Calculated properties

LDA predicts that a (110)-oriented surface of palladium aluminum silicide PdAl4Si [I41/amd, No. 141] (10.5 Å film) has a work function Φ of 4.57 eV.